Computed values

LaAu$_2$Li$_2$ in I4/mmm, -0.8% equibiaxial strain in (001) by HSE06 -> volume 21.3 Å3/atom
C$_2$H$_8$N$_4$O$_3$ in P2$_1$/c, under 1 GPa pressure by vdW-DF-C09 -> theoretical smallest valence-to-conduction band gap at the same k-point 5.308 eV
Hf$_2$Ge in I4/mcm, uniaxial strain ∥ [001]: +1.5% by r²SCAN -> volume 19.4 Å3/atom
Mn4Co8Pb3Si in R-3m by PET-OMat-S (machine-learned potential) -> lowest zone-center optical phonon frequency (negative if imaginary) 54.19 1/cm
MnPtPdZn in F-43m, at 4 GPa by CHGNet 0.3.0 (machine-learned potential) -> volume 14.4 Å3/atom
AgCu$_2$AsTe$_4$ in I$\bar{4}$2m by r²SCAN -> density of states within about 0.2 eV of the Fermi energy 0.212 states/eV per atom
Mo2Cr3C2 in C2/m by PBEsol -> volume 10.3 Å3/atom
CdHfN2 in P3m1, on the lattice of ZnHfN2 by B3PW91 -> theoretical smallest valence-to-conduction band gap at the same k-point 3.428 eV
Ca2AuO2Cl in R-3m by MACE-MPA-0+D3(BJ) (machine-learned potential) -> bulk modulus B 67 GPa
UIrGa$_5$ in P4/mmm by HSE12+SOC -> theoretical bandgap 0.00 eV
SnZn$_5$S$_3$TeSe$_2$ in Cm by r²SCAN -> formation enthalpy -0.65 eV/atom
VMo$_8$ in I4/mmm, +2.4% equibiaxial strain in (001) by r²SCAN -> theoretical bandgap 0.00 eV